Computed values

With r2SCAN+rVV10, we obtain for technetium(0001) with a tin(110) overlayer a separation work of 2.72 J/m2, a shortest interatomic distance across the interface of 2.67 Å and a contact potential of -0.228 eV.

With r2SCAN+rVV10, we obtain for lithium sulfide (110) with an AlGaAs2(100) [zincblende (110)] overlayer a separation work of 1.38 J/m2, a shortest interatomic distance across the interface of 2.38 Å and an interface dipole barrier of 1.61 eV.

Calculations on I41/amd Sn(110) on I4/mcm Hf2Si(211), fit 4 with r2SCAN+rVV10 yield a separation work of 2.34 J/m2, a shortest interatomic distance across the interface of 2.65 Å and a contact potential of 0.331 eV.

With r2SCAN+rVV10, we obtain for nickel(001) on top of Ta-terminated tantalum nitride (10−12) (tungsten carbide structure) an ideal work of separation (W_sep) of 4.70 J/m2, a min(W_sep, 2γ_metal) of 4.70 J/m2, a contact angle of 52.1 ° and a separation between the metal and substrate slabs of 1.08 Å.